Computed values

- bare Cu(111) versus methylated amorphous SiO2 (a model of SiOCH), with 2.8 Si-CH3 and 1.4 OH per nm², initial uptake of bis(cyclopentadienyl)cobalt after the inhibitor acetylacetone (enol) (100 Pa; a full layer wherever it stays), precursor at 10 Pa: transition-state theory on r2SCAN+rVV10 (no better than guessing on published processes) (remark: this method missed its lab check on sticking probabilities; first steps on ideal surfaces, not a film's selectivity; one patch of a glass that a learned potential made; the limits are for a further step that takes 1 s or no time; the slab may have a lower form; this approach missed its lab check on selectivity; uptake on Cu(111) is rough) minimum log10 ratio of the uptake rate on Cu(111) to that on SiOCH at 250 °C -3.1, minimum log10 ratio of the uptake rate on Cu(111) to that on SiOCH at 350 °C -3.4, log10(uptake rate on Cu(111) / uptake rate on SiOCH) at 250 °C, upper limit -0.7, log10(uptake rate on Cu(111) / uptake rate on SiOCH) at 350 °C, upper limit -0.5